compound; space group; functional; V/N [Å³/atom]
CNCl3; Pnma; r²SCAN+rVV10; 23.5